Calculated properties

The band of the symmetric Mo-Cl stretch of Cl bonded to Mo (one mode per cell) at the reacting site before the step O-MoCl4* + AlEt3 → O-MoEtCl3* + AlEt2Cl (earlier: MoCl5 binds at O-H and loses Cl as HCl) on α-cristobalite SiO2(101) with 4.9 single silanols per nm² (1.6 nm² cell) was studied in r2SCAN+rVV10 (remark: such values missed their lab check in r2SCAN+rVV10), where its harmonic frequency equals 402 cm⁻¹.
The band of the torsion of OH bonded to Ga (one mode per cell) at the reacting site before the step O-H* + TiCl4 → O-TiCl3* + HCl on InGaZnO₄ (amorphous, surface OH: 6.9 nm⁻²) (in-plane cell area of 1.2 nm²) was studied in r2SCAN+rVV10 (remark: such values missed their lab check in r2SCAN+rVV10; one small patch, and a learned potential made the glass), where its harmonic frequency equals 522 cm⁻¹ and its harmonic wavenumber after deuteration (H → D) equals 381 cm⁻¹.
Si on Hf's site next to W on Hf's site in monoclinic HfO2 (P21/c) (charge 0, C1 symmetry, local vibrational mode: the highest of 2, mainly a stretch of O-Si) was studied in HSE06 at r2SCAN's lattice (remark: its lab check passed, but had no case like this), where its harmonic vibrational frequency equals 939 cm⁻¹.
Within RPBE at r2SCAN's lattice, a B-on-Ga substitution neighboring a Mn-on-Ga substitution in wurtzite GaN (charge +2, Cs symmetry, local vibrational mode: the highest of 8 found about its light atoms) is found to have a harmonic vibrational frequency of 946 cm⁻¹.
Within PBEsol, the band of the skeletal bend at CH bonded to two C and Ru (mixed with the bend of CH bonded to two C and Ru; skeletal bend at Ru bonded to four Al and five C; the higher in wavenumber of 2 such; 2 modes per cell) at the reacting site after the step RuCp2 → Ru(C5H5)* + C5H5* on pristine Al(111) (in-plane cell area of 1.1 nm²) (remark: such values missed their lab check in r2SCAN+rVV10; the product may have lower forms) is found to have an intensity-weighted band centre (harmonic) of 794 cm⁻¹.
Within r2SCAN+rVV10, a loss peak (mostly the symmetric N-H stretch of hydrogen-bonded NH2 bonded to Hf and Si) in the infrared difference spectrum (after less before, reacting groups only, field normal to the surface, 20 cm-1 line width) of the step N-H* + N-HfCl3* → (N)2HfCl2* + HCl (earlier: HfCl4 binds at N-H and loses Cl as HCl) on β-Si3N4(0001) with 6.0 NH2 and 6.0 NH per nm² (1.5 nm² cell) (remark: such values missed their lab check in r2SCAN+rVV10; the product may have lower forms) is found to have a harmonic frequency of 3378 cm⁻¹.
The band of the rock of CH3 bonded to N (mixed with the antisymmetric deformation of CH3 bonded to N; the highest in wavenumber of 3 such; 3 modes per cell) at the reacting site after the step S-H* + Hf(NMe2)4 → S-Hf(NMe2)3* + HNMe2 on Ge(100)-(2×1) surface made up of H–Ge–Ge–SH dimers with all SH groups on one side of the row (in-plane cell area of 1.3 nm²) was studied in rev-vdW-DF2 (remark: the product may have lower forms), where its intensity-weighted band centre (harmonic) equals 1243 cm⁻¹.
The band of the Ge-H stretch of GeH bonded to three Si (one mode per cell) at the reacting site before the step Si-H* + Hf(NEtMe)4 → Si-Hf(NEtMe)3* + HNEtMe on H/Si₀.₅Ge₀.₅(100)-(2×1) with two H per dimer (one on each atom) (in-plane cell area of 1.2 nm²) was studied in PBEsol (remark: one random arrangement of the alloy), where its harmonic frequency equals 2010 cm⁻¹.